Simulation summary

α-Al (110)/orthorhombic AgCu2PS4 (110), coincidence cell 4 by r2SCAN+rVV10 (remark: this method failed a lab check: work of separation) => work of separation 0.880 J/m²
MgF2 (100) with a W (110) overlayer by r2SCAN+rVV10 (remark: this method failed a lab check: a work of adhesion's change between two substrates) => work of separation 0.660 J/m², work of adhesion (at most twice the metal's surface energy) 0.656 J/m², contact angle 146 degrees
D8m W5Si3 (110)/hexagonal TaSi2 (10-10) by r2SCAN+rVV10 => work of separation 3.83 J/m², shortest distance across 2.41 Å, contact potential 0.915 eV
cubic InAs (100)/orthorhombic YCuS2 (100) by r2SCAN+rVV10 => work of separation 0.904 J/m², shortest distance across 2.71 Å, interface dipole 0.741 eV
pyrite-type PdAs2 (100)/stannite-type Ag2ZnSnS4 (001) by r2SCAN+rVV10 (remark: this method failed a lab check: work of separation) => work of separation 0.621 J/m²
F-43m GaAs(110) on P63/mmc MgMoN2(10-12) by r2SCAN+rVV10 => work of separation 1.09 J/m², shortest distance across 1.87 Å, interface dipole 0.0671 eV
tetragonal Sr2Nb5O9 (001)/trigonal Te (10-10) by r2SCAN+rVV10 (remark: this method failed a lab check: work of separation) => work of separation 0.920 J/m²
C2/m MnPS3(001) on Fm-3m K2Se(111) by r2SCAN+rVV10 => work of separation 0.192 J/m², shortest distance across 3.25 Å, interface dipole 0.986 eV
rhombohedral GeSb2Te4 (0001)/ferroelectric orthorhombic HfO2 (100) by r2SCAN+rVV10 => work of separation 0.349 J/m², shortest distance across 3.17 Å, interface dipole -0.430 eV
orthorhombic Cu3Sn (001)/β-ThCl4 (101) by r2SCAN+rVV10 (remark: this method failed a lab check: work of separation) => work of separation 0.384 J/m²
cubic GaP (100)/tetragonal CaMoO4 (001) by r2SCAN+rVV10 => work of separation 0.890 J/m², shortest distance across 2.01 Å, interface dipole 0.472 eV
cubic KCl (100)/cubic perovskite RbCaF3 (100) by r2SCAN+rVV10 => work of separation 0.686 J/m², shortest distance across 2.72 Å, interface dipole 1.10 eV
P6/mmm VB2(10-11) on P63/mmc Tm(10-11) by r2SCAN+rVV10 => work of separation 3.50 J/m², shortest distance across 2.48 Å, contact potential 1.40 eV
cubic CoGa (110)/tetragonal FePt (001) by r2SCAN+rVV10 => work of separation 4.25 J/m², shortest distance across 2.29 Å, contact potential 0.512 eV
orthorhombic CsS (101)/cubic InAs (110), coincidence cell 2 by r2SCAN+rVV10 => work of separation 0.164 J/m², shortest distance across 3.61 Å, interface dipole -1.61 eV
hexagonal close-packed Os (10-10)/NaCl-type LiH (100) by r2SCAN+rVV10 (remark: this method failed a lab check: work of separation) => work of separation 2.36 J/m²
I4122 CdAs2(100) on Fm-3m SnTe(111) by r2SCAN+rVV10 => work of separation 0.987 J/m², shortest distance across 2.79 Å, interface dipole -0.621 eV
P63/mmc Re(10-10) on Pna21 LiB3O5(210) by r2SCAN+rVV10 (remark: this method failed a lab check: work of separation) => work of separation 0.906 J/m²
rhombohedral SrCN2 (11-20)/tetragonal CuInS2 (101), coincidence cell 2 by r2SCAN+rVV10 => work of separation 1.32 J/m², shortest distance across 2.14 Å, interface dipole -2.17 eV
hexagonal Li3P (0001)/cubic CeO2 (111) by r2SCAN+rVV10 => work of separation 0.918 J/m², shortest distance across 1.88 Å, interface dipole -1.21 eV
Fm-3m MnS(100) on P42/mnm SnO2(100) by r2SCAN+rVV10 => work of separation 0.576 J/m², shortest distance across 2.11 Å, interface dipole -0.956 eV
Sc2O3 (110) with a Ga (010) overlayer by r2SCAN+rVV10 (remark: this method failed a lab check: a work of adhesion's change between two substrates) => work of separation 0.870 J/m², work of adhesion (at most twice the metal's surface energy) 0.875 J/m², contact angle 110 degrees
cubic BaMoO3 (100)/orthorhombic SrN6 (011) by r2SCAN+rVV10 (remark: this method failed a lab check: work of separation) => work of separation 0.646 J/m²
orthorhombic CsO (010)/cubic InP (111)B by r2SCAN+rVV10 => work of separation 0.739 J/m², shortest distance across 2.11 Å, interface dipole -1.65 eV